Simulation summary

At the DFT-HSE06 level, Sc2I3Br in C2/m shows a calculated Eg^dir of 0.58 eV and a calculated energy gap including spin-orbit interaction of 0.36 eV.